Calculated properties

According to DFT-r2SCAN, Sm5Ru2 (C2/c) has a nearest-neighbour Sm–Ru distance of 2.75 Å.
According to DFT-r2SCAN, AuBi2GdO6 (P2/m) has a ΔHf of -1.67 eV atom⁻¹.